First-principles data

Compound, Case, Functional, Remark, Result
a-SiO2 (4.1 Si-CH3/nm²), "etch step (*O)3Si(CH3) + HF(g) + HF(g) → (*O)2SiF(CH3) + *OH + HF(g) (HF breaking the Si-O back bond, with a second HF as the proton's relay), at the Si that starts bonded to O at 1.62, O at 1.64, O at 1.67 and C at 1.85 Å, whose 1.62 Å bond breaks, 1.45 nm² cell", RPBE//r²SCAN+rVV10, not checked against measurements; a better way to the gas may need less; may include the release of crowding strain; one patch of a glass that a learned potential made; one site of one small amorphous model, desorption energy of the gas-phase product 0.17 eV
MgCp2 adsorbed on bare amorphous InGaZnO4, "coverage 0.86 per nm², intact", r²SCAN+rVV10, "not checked against measurements; partly dissociated, with a bond stretched by over 18%; one small patch, and a learned potential made the glass; at best metastable, as a reacted form is lower in r2SCAN+rVV10", "adsorption energy, negative when adsorption is favourable -2.74 eV"